Simulation summary

Task: estimate the DFT-PBEsol result for C15 TaV2 (Fd-3m).
Answer: resistivity at 300 K 87 μΩ cm

Q: What does DFT-PBEsol give for gamma-MoC (#187) (at 15 GPa)?
A: The resistivity at 300 K is 7 μΩ cm.
As measured, MoC (hexagonal) at ambient pressure has a resistivity of 50 μΩ cm.

Task: estimate the DFT-r2SCAN result for rock-salt ZrC (Fm-3m).
Answer: resistivity at 300 K 18 μΩ cm
Experiment gives it a resistivity of 42 μΩ cm (cubic (A1)).

Q: What does DFT-PBEsol give for rock salt ZrN (under biaxial strain of -0.75% in the (001) plane)?
A: The resistivity at 300 K is 11 μΩ cm.
Experiment gives unstrained ZrN (cubic (A1), Fm-3m) a resistivity of 13.6 μΩ cm.